Simulation summary

15R-ZnS [R3m], +1.5% uniaxial strain along [0001], other dimensions held by PET-OMat-S (machine-learned potential) => strain energy Es 1.914 meV per atom, axial stress under uniaxial loading (tensile positive) 1.984 GPa
NiOF₃ [#12], -1.6% [010] uniaxial strain by rVV10 => average volume per atom 12 Å³ per atom
scheelite-type BaWO₄, -2.25% isotropic strain within the (001) plane by DFT-LDA => calculated band gap Eg 4.6 eV
Ti₅In₃ intermetallic [#65] by GGA-PBEsol => average volume per atom 18 Å³ per atom
Sn₂Te₅ (tin telluride) [#12] by DFT-LDA (remark: doubtful: it includes the strain energy of another functional's geometry) => ΔHf 0.0 eV atom⁻¹
Ag2Sb2SeS5 [Cm], at 3 GPa by MACE-MPA-0 (machine-learned potential) => average volume per atom 24 Å³ per atom
CoPS [Pca21] by r²SCAN => CBM effective mass 2.23 m₀
Pd₂TeSeS₂ [#1], +1% isotropic strain within the (001) plane by r²SCAN => average volume per atom 23 Å³ per atom
Ta2Ni5Pd5 [Pmmm], -3% uniaxial strain along [010], other dimensions held by GGA-PBEsol => DOS near EF (about ±0.4 eV) 0.750 states/eV per atom, strain energy Es 12.53 meV per atom, axial stress under uniaxial loading (tensile positive) -10.22 GPa
In2P2SnO8 [P-3] by rev-vdW-DF2 => average volume per atom 16 Å³ per atom
Zr₄RuAlC₂ (zirconium ruthenium aluminum carbide) [#187] by vdW-DF2 => DOS near EF (about ±0.2 eV) 0.636 states/eV per atom
Ga₈Te₅Se₃ [#6], Pm-ordered, unlike-pair fraction 19% by r2SCAN+D3(BJ) => average volume per atom 28 Å³ per atom
PdAg₃ intermetallic [#194] by GGA-PBEsol => ΔHf 0.0 eV atom⁻¹
Ca3MgMo4O16 [C2], +1.5% shear strain between [001] and [010] by r²SCAN (remark: doubtful: a label or description may not fit the structure that was computed) => maximum first-shell Mo–neighbour separation r_max 2.209 Å
PtCuGaMg intermetallic [#216] by MACE-MPA-0 (machine-learned potential) => K0 111 GPa
ZnGa₂S₄ (zinc gallium sulfide) [#227] by GGA-PBEsol => CBM effective mass 0.44 m₀
CI₄ [#121] by TASK => calculated lowest direct bandgap 1.826 eV
SrBi₂O₆ (strontium bismuth oxide) [#162], +3% [112̄0] uniaxial strain by PBEsol+D3(BJ) => calculated lowest direct bandgap 1.390 eV
RePt₂ intermetallic [#141] by MACE-MPA-0 (machine-learned potential) => average volume per atom 15 Å³ per atom
VSn intermetallic [#191], -2% isotropic strain within the (101̄0) plane by vdW-DF => calculated band gap Eg 0.0 eV
C₈H₇BrO₂Ru [#2], external pressure of 6 GPa by r2SCAN+D3(BJ) => calculated lowest direct bandgap 2.704 eV
Nb₆FeSn₂ intermetallic [#189] by PET-OMat-S (machine-learned potential) (remark: without LO-TO splitting) => highest-frequency Γ mode without LO–TO splitting 233 cm-1
PbSrSbBr [#160] by rev-vdW-DF2 => reciprocal of the direction-averaged inverse hole effective mass 0.480 m₀, G_Hill 12.84 GPa, VRH Young's modulus 32.46 GPa, C11 52.04 GPa, C12 15.34 GPa
Hf₃Cu₄SiGe [#174] by PET-OMAD-S (machine-learned potential) => ΔHf -0.5 eV atom⁻¹
ZrNiGe (zirconium nickel germanide) [#62], +1% [100] uniaxial strain by mBEEF => DOS near EF (about ±0.4 eV) 0.434 states/eV per atom
Ru6SiSb [P4/mmm] by GGA-PBEsol => DOS near EF (about ±0.2 eV) 1.489 states/eV per atom, maximum spin magnetic moment on a single atom 0.007 μB
Ag2Pt2Ga [Immm] by PET-MAD-S 1.6 (machine-learned potential) => G_Hill 22.36 GPa, VRH Young's modulus 63.08 GPa, Poisson's ratio (Voigt–Reuss–Hill average) 0.410, polycrystalline longitudinal sound velocity 3.397 km/s, transverse wave speed cT in a polycrystalline solid 1.325 km/s, θD^el 171.9 K
CuNi5Zn2 [I4/mmm], on the lattice of CuNi5Al2 by r²SCAN => magnetization M 0.2 μB per atom
NiAl₂ intermetallic [#12] by DFT-LDA => DOS near EF (about ±0.2 eV) 0.407 states/eV per atom
ZnRh₇ intermetallic [#225] by GFN1-xTB (tight binding) (remark: without LO-TO splitting) => highest-frequency Γ mode without LO–TO splitting 220 cm-1
AuCd-type MoPt, +3% isotropic strain within the (001) plane by HSE => calculated band gap Eg 0.0 eV
LaCu₃P₂ (lanthanum copper phosphide) [#164] by OFR2 => DOS near EF (about ±0.2 eV) 0.086 states/eV per atom